Simulation summary

At the LAK on r2SCAN geometries level, a Zn atom (with a share of the trapped electrons; neighbours O at 1.90 and 1.94 Å; nearest metal Ga at 2.57 Å; 1.44 Å from the defect) at an O vacancy (charge 0; the missing O was bonded to 1 In, 1 Ga and 1 Zn; nearest metals Zn at 1.4 Å, Ga at 1.7 Å, In at 1.9 Å, Zn at 2.8 Å and Zn at 3.4 Å) in amorphous InGaZnO4 of low density (5.53 g/cm³) (remark: such values missed their lab check; a learned potential made the glass) shows a quadrupole coupling C_Q of ⁶⁷Zn of 46.9 MHz and a field-gradient asymmetry η of 0.14.

At the r2SCAN level, a Zn atom (bonded to 4 O; 3.53 Å from the defect) at an O vacancy (charge 0; the missing O was bonded to 2 In and 1 Zn; nearest metals Zn at 1.7 Å, In at 1.7 Å, In at 2.1 Å, In at 3.2 Å and In at 3.4 Å) in amorphous In-Zn mixed oxide with a molar In-to-Zn ratio of 1:1 (remark: such values missed their lab check; a learned potential made the glass) shows a quadrupole coupling C_Q of ⁶⁷Zn of -28.3 MHz and a field-gradient asymmetry η of 0.44.

According to r2SCAN, a Zn atom (bonded to 4 O; 3.40 Å from the defect) at an O vacancy holding two H (charge +2; as one H on metal and a hydroxyl; the missing O was bonded to 3 In; nearest metals In at 2.0 Å, In at 2.3 Å, In at 2.6 Å, In at 2.9 Å and In at 3.3 Å) in amorphous In-Ga-Zn oxide (In:Ga:Zn = 5:1:6) (remark: such values missed their lab check; a learned potential made the glass) has a quadrupole coupling C_Q of ⁶⁷Zn of 23.5 MHz and a field-gradient asymmetry η of 0.36.

At the LAK on r2SCAN geometries level, a Zn atom (bonded to 4 O; 3.41 Å from the defect) at an O vacancy holding one H (charge -1; as H on metal; the missing O was bonded to 1 Ga and 2 Zn; nearest metals Ga at 1.5 Å, Zn at 1.7 Å, Zn at 1.8 Å, Zn at 2.7 Å and Ga at 3.3 Å) in amorphous InGaZnO_x (In/Ga/Zn molar ratio 1/3/6) (remark: such values missed their lab check; a learned potential made the glass; metals trap two of the electrons, and in HSE06 such forms are almost never as stable as charge +1) shows a quadrupole coupling C_Q of ⁶⁷Zn of -23.1 MHz.